Simulation summary

According to DFT (r2SCAN), In2TaNbO8 [P2] has a mean electron mass of 1.26 m_e. At the hybrid DFT (HSE06) level, Ba2Ag5LaSe5S [Cm] (-0.5% biaxial strain in the (010) plane) shows a calculated band gap of 2.0 eV. According to optPBE-vdW, BGa3InSb5 [R3m] has a density of states within about 0.2 eV of the Fermi level of 0.065 states/eV per atom. According to DFT (r2SCAN), In2O6TiZn [R3] has a mean electronic relative permittivity of 4.830, a long-wavelength refractive index (mean over directions) of 2.198 and a birefringence (extraordinary less ordinary index) of -0.114. According to DFT (r2SCAN), Hf2OTi2 [P-3m1] has a volume of 16 Å³/atom. According to DFT (LDA), BaCuSi2 [R-3m] (remark: doubtful) has a mean Fermi velocity of 6.091 10⁵ m/s. According to WC, CsKSSe [P3m1] has a mean electron mass of 0.42 m_e. At the hybrid DFT (HSE06) level, quaternary Heusler MnCoNiSn [F-43m] shows a density of states within about 0.2 eV of the Fermi level of 0.164 states/eV per atom, a spin polarisation near the Fermi level of 50.25 % and a largest spin moment on one atom of 4.121 μB.